Ru2Al3 (space group I4/mmm), randomly placed Ru atoms on Al sites, 12.0 per 100 lattice sites, i.e. 20% of the Al sublattice, ferromagnetic initialization
functional: DFT-PBEsol
remark: a cell changed shape, which a film might not allow
typical spacing from one aluminum atom to the closest other aluminum atom: 2.72 Å
typical interatomic distance from aluminum to the closest ruthenium atom: 2.51 Å
typical spacing from one ruthenium atom to the closest other ruthenium atom: 2.61 Å